Calculated properties

## Ca6As2PS [P21/c, no. 14]
r²SCAN+rVV10 results
S 3p PDOS per atom integrated over occupied states: 5.4
centroid of the occupied S 3p PDOS (EF = 0): -4.75 eV

## Hf2TiAg [P4/mmm, no. 123]
DFT-r2SCAN results
Hf 5d PDOS per atom integrated over occupied states: 3.2
centroid of the occupied Hf 5d PDOS (EF = 0): -1.57 eV
Ti 3d PDOS per atom integrated over occupied states: 2.8
centroid of the occupied Ti 3d PDOS (EF = 0): -1.26 eV
Ag 4d PDOS per atom integrated over occupied states: 9.7
centroid of the occupied Ag 4d PDOS (EF = 0): -5.47 eV

## La2Cu2Zn15 [R-3m]
DFT-r2SCAN results
La 5d PDOS per atom integrated over occupied states: 3.3
centroid of the occupied La 5d PDOS (EF = 0): -1.99 eV
La 4f PDOS per atom integrated over occupied states: 0.2
centroid of the occupied La 4f PDOS (EF = 0): -1.60 eV
Cu 3d PDOS per atom integrated over occupied states: 9.8
centroid of the occupied Cu 3d PDOS (EF = 0): -2.94 eV

## Gd4TiO4Se4 [C2/m]
DFT-r2SCAN results
Gd 5d PDOS per atom integrated over occupied states: 1.4
centroid of the occupied Gd 5d PDOS (E_VBM = 0): -3.32 eV
Gd 4f PDOS per atom integrated over occupied states: 7.1
centroid of the occupied Gd 4f PDOS (E_VBM = 0): -4.00 eV
Ti 3d PDOS per atom integrated over occupied states: 2.3
centroid of the occupied Ti 3d PDOS (E_VBM = 0): -3.23 eV

## ordered Mg3In0.8Al0.2 [P4/mmm, no. 123]
DFT-r2SCAN results
In 5s PDOS per atom integrated over occupied states: 1.7
centroid of the occupied In 5s PDOS (EF = 0): -5.60 eV
In 5p PDOS per atom integrated over occupied states: 3.5
centroid of the occupied In 5p PDOS (EF = 0): -2.49 eV
Al 3p PDOS per atom integrated over occupied states: 3.5
centroid of the occupied Al 3p PDOS (EF = 0): -2.41 eV

## Sc4SiC2S [P-6m2]
DFT-r2SCAN results
Sc 3d PDOS per atom integrated over occupied states: 1.7
centroid of the occupied Sc 3d PDOS (EF = 0): -2.34 eV
Si 3p PDOS per atom integrated over occupied states: 3.0
centroid of the occupied Si 3p PDOS (EF = 0): -1.79 eV
C 2p PDOS per atom integrated over occupied states: 3.5
centroid of the occupied C 2p PDOS (EF = 0): -1.61 eV

## Zr2Ir3Sn2 [R3m, no. 160]
DFT-r2SCAN results
Sn 5p PDOS per atom integrated over occupied states: 2.8
centroid of the occupied Sn 5p PDOS (EF = 0): -4.37 eV

## SrAc2PtO6 [P21/c]
DFT-r2SCAN results
O 2p PDOS per atom integrated over occupied states: 4.8
centroid of the occupied O 2p PDOS (E_VBM = 0): -2.65 eV